Calculations on the palladium platinum bromide PdPtBr4 (space group #7) with PBEsol yield a bulk modulus of 11 GPa.
Calculations on the cadmium zinc sulfide CdZnS2 (space group #156) with PET-OMAD-S (machine-learned potential) yield a bulk modulus of 66 GPa.